Simulation summary

Compound	System	Method	Remark	Thermochemical threshold at 0 K [eV]
the gas-phase ion-pair formation e⁻ + S2Cl2 → SSCl⁺ + Cl⁻ + e⁻	parent molecule: disulfur dichloride	r²SCAN-D4//ωB97X-D3(BJ)	not checked against measurements	7.71
electron-impact cracking of TaH2F3 gas to TaH2F2⁺ + F + 2e⁻	-	r²SCAN-D4//ωB97X-D3(BJ)	not checked against measurements	13.93